DFT results

Within r2SCAN meta-GGA, orthorhombic CaYRh2 [Cmmm, #65] is found to have a lattice constant a of 4.825 Å, a lattice constant b of 4.826 Å, a lattice constant c of 6.819 Å, a density of 7.003 g/cm³, a mean distance to the nearest neighbour of 2.925 Å and a mean distance from Y to its 8 nearest neighbours of 2.896 Å.